Cl-doped Σ9 (221)[1-10] symmetric tilt grain boundary in bcc W, one solute per 0.90 nm² of boundary area / r2SCAN meta-GGA (remark: only its sign was checked against measurements) / change in ideal work of separation per segregant atom, Rice-Wang thermodynamic model, segregant at its most favourable site on either fracture surface (negative if embrittling) -4.53 eV / change in work of separation per area, solute in the most favourable surface site on either side of the fracture -0.80 J/m2
interstitial H at the coincidence interface of tetragonal MoSi2(110) with Ti(0001), one solute atom per 0.71 nm², matched at 4:9 surface cells, rotated by 0.1°, Ti strained by 2.8% and 2.5% / GGA-PBEsol (remark: the same calculation in r2SCAN missed its lab check; an idealized interface, with no sites tried inside the Ti; the conductor would break within itself first) / solute-induced change in the work of separation per solute atom in the Rice-Wang model, solute on the MoSi$_2$ side after fracture (negative = embrittling) 0.47 eV